## bixbyite indium oxide in Ia3̄, Cr_In defect, charge +2, spin 1/2, on the In site with 6 O at a mean 2.19 Å, about C2 symmetry, nucleus: In with 6 O at 2.10 to 2.47 Å, 3.46 Å from the atom with the most spin, mean of 2 alike
r2SCAN on HSE06 geometries results
remark: the isotropic part lacks core polarization
isotropic part of the ¹¹⁵In hyperfine interaction: 36.1 MHz
¹¹⁵In anisotropic HF coupling A_aniso (A∥ = A_iso + 2A_aniso): 0.91 MHz

## amorphous gallium-zinc oxide (1:2 Ga:Zn), O atom (bonded to 1 Ga and 2 Zn; 3.42 Å from the defect) at interstitial H (charge -1; as a hydroxyl; nearest metals Zn at 2.4 Å, Ga at 2.6 Å, Zn at 2.6 Å, Ga at 2.6 Å and Zn at 3.0 Å)
r2SCAN results
remark: not checked against measurements; a learned potential made the glass; metals trap two of the electrons, and in HSE06 such forms are almost never as stable as charge +1; without the cell's charged background, about 0.2 eV higher per unit of positive charge; with the core hole its sign may differ
initial-state O 1s core-level binding energy shift relative to the O average in the defect-free film: -0.15 eV
defect-induced initial-state shift in the O 1s binding energy of the same atom: -0.12 eV

## hexagonal gallium nitride, Os_Ga defect, charge +3, spin 1, about C3v symmetry, nucleus: N with 1 Os at 1.86 Å and 3 Ga at 2.07 to 2.09 Å, 1.86 Å from the atom with the most spin, mean of 3 alike
HSE06 results
p-projected spin magnetization within the atom's PAW sphere: 0.075 electrons

## tetragonal germanium dioxide, Si_Ge-V_Ge complex, charge -2, spin 1, about C1 symmetry, nucleus: O with 3 Ge at 1.88 to 1.93 Å, 2.48 Å from the atom with the most spin
HSE06 results
Fermi contact hyperfine coupling a_iso of ¹⁷O: -7.47 MHz
anisotropic ¹⁷O hyperfine coupling constant b (A∥ = a + 2b): -6.27 MHz
eQV_zz/h at the ¹⁷O nucleus: 7.16 MHz
electric field gradient asymmetry parameter: 0.10
spin density integrated over the atom's Voronoi cell: 0.066 electrons
s contribution to the site's PAW-sphere spin magnetisation: 0.002 electrons

## zinc-blende aluminum phosphide in F4̄3m, Ru_Al defect, defect charge +1, conc. 1E20 cm-3, temp. 300 K, relaxation-time approx., w/o free-carrier scattering
r2SCAN + T-matrix and Boltzmann transport results
remark: this method missed its lab check on dopants that give free carriers; the defect's scattering is probably a little low
frequency below which phonons contribute 50% of κ_L: 2.4 THz
Λ_ph at 50% cumulative κ_ph: 93 nm

## zinc-blende gallium phosphide, Ge_P defect, total spin moment of 1 μB in the 0 charge state and 0 μB in the -1 charge state
HISS results
remark: from an extrapolated curve; such barriers missed their lab check, and real ones can be far lower
electron capture barrier E_b (classical, CCD, initial charge state q = 0): 1.96 eV
classical activation energy for hole capture at charge -1, from the CC diagram: 0.05 eV
Marcus barrier for hole capture in charge state -1: 0.01 eV

## pristine Cu(110) surface, reaction H2O → OH* + H* (dissociative adsorption), 1.08 nm² surface cell
transition-state theory on rev-vdW-DF2//r2SCAN+rVV10 results
remark: r2SCAN+rVV10 missed its lab check on barriers
base-10 logarithm of the per-site rate (s⁻¹, per free site) of barrier crossing from the gas at 1 Torr and 100 °C: 0.4
base-10 logarithm of the per-site rate (s⁻¹, per free site) of barrier crossing from the gas at 1 Torr and 200 °C: 0.9
base-10 logarithm of the per-site rate (s⁻¹, per free site) of barrier crossing from the gas at 1 Torr and 300 °C: 1.2
base-10 logarithm of the per-site rate (s⁻¹, per free site) of barrier crossing from the gas at 1 Torr and 400 °C: 1.5
log10 k (s⁻¹) for barrier crossing from the adsorbed state, 100 °C: 4.5
log10 k (s⁻¹) for barrier crossing from the adsorbed state, 200 °C: 6.1

## α-quartz SiO2 in P3221, Sn on Si's site next to interstitial Li, charge 0, spin 1/2, about C1 symmetry, nucleus: Sn with 4 O at 1.96 to 2.11 Å, part of the defect and with the most spin
HSE06 results
remark: the isotropic part lacks core polarization
smallest-magnitude principal value of the ¹¹⁹Sn hyperfine tensor: -15270 MHz
intermediate-magnitude principal value of the ¹¹⁹Sn hyperfine tensor: -15285 MHz
largest-magnitude principal value of the ¹¹⁹Sn hyperfine tensor: -15914 MHz

## amorphous gallium-zinc oxide (2:1 Ga:Zn), O atom (bonded to 2 Ga and 1 Zn; 2.85 Å from the defect) at an O vacancy (charge 0; the missing O was bonded to 2 Ga and 1 Zn; nearest metals Ga at 1.4 Å, Ga at 1.5 Å, Zn at 2.1 Å, Zn at 3.1 Å and Ga at 3.1 Å)
r2SCAN results
remark: not checked against measurements; a learned potential made the glass; with the core hole its sign may differ
initial-state O 1s core-level binding energy shift relative to the O average in the defect-free film: -0.28 eV
defect-induced initial-state shift in the O 1s binding energy of the same atom: -0.18 eV

## AlH(CH₃)F + HF → AlHF₂ + CH₄ (gas-phase protonolysis)
ωB97X-D3(BJ) results
r_Al–F (new bond in product 1): 1.65 Å
MBO(Al–F) for the new bond in the first product: 1.11
Hirshfeld atomic charge of aluminum in product 1: 0.72 e
r_H–C (new bond in product 2): 1.10 Å
Mayer bond order of the second product's new hydrogen–carbon bond: 1.00

## amorphous indium-gallium oxide (1:5 In:Ga), Ga atom (bonded to 4 O; 2.62 Å from the defect) at interstitial H (charge -1; as H on metal; nearest metals Ga at 1.6 Å, Ga at 1.9 Å, Ga at 2.6 Å, Ga at 2.9 Å and Ga at 3.0 Å)
LAK on r2SCAN geometries results
remark: such values missed their lab check; a learned potential made the glass; usually not the lowest form at this charge
⁷¹Ga quadrupole coupling C_Q (eQV_zz/h): -12.5 MHz

## amorphous In-Ga-Zn-O (In:Ga:Zn = 5:1:6), O atom (bonded to 1 In and 2 Zn at 1.94 to 2.12 Å), non-defective cell, melt-quench realization 7
LAK on r2SCAN geometries results
remark: such values missed their lab check; a learned potential made the glass; the sign means little, as η is near 1
¹⁷O quadrupolar coupling constant C_Q: 3.51 MHz